Calculated properties

Calculations on RhPd2Cu [No. 123] with r²SCAN yield an electrons per atom (filled shells, Rh 4d) of 8.1, a band centre from the Fermi level (filled shells, Rh 4d) of -2.67 eV, an electrons per atom (filled shells, Pd 4d) of 9.3, a band centre from the Fermi level (filled shells, Pd 4d) of -2.96 eV, an electrons per atom (filled shells, Cu 3d) of 9.8 and a band centre from the Fermi level (filled shells, Cu 3d) of -2.26 eV.
Calculations on ordered Zr0.75Ti0.25 [No. 59] with r²SCAN yield an interband ε2 (0.5 eV) of 56, an interband ε2 (0.75 eV) of 63, an interband ε2 (1 eV) of 51, an interband ε2 (1.25 eV) of 43, an interband ε2 (1.5 eV) of 33 and an interband ε2 (2 eV) of 31.
With r²SCAN, we obtain for Mg3CuAg2In3 [No. 189] a nearest neighbours (Cu–In) of 2.71 Å, a nearest neighbours (Ag–In) of 2.86 Å and a nearest neighbours (Mg–Cu) of 2.95 Å.
Calculations on CsMgInF6 [No. 74] with r2SCAN shifted to the HSE06 gap yield a refractive index at 589 nm (along a) of 1.45, a refractive index at 589 nm (along b) of 1.44 and a refractive index at 589 nm (along c) of 1.44.
With r²SCAN, we obtain for CeNiP [P63/mmc] a mean Bader charge (Ce) of 1.54 e, a mean Bader charge (Ni) of -0.38 e and a mean Bader charge (P) of -1.17 e.
Calculations on Ti4SiC2As [No. 187] with r²SCAN yield a formation energy of -0.9 eV per atom.
Calculations on C18H16N4O2S [No. 1] with HSE06 yield a calculated band gap of 4.0 eV.
Calculations on CrMnPt2 [Pmmm] with r²SCAN yield a formation energy of -0.6 eV per atom.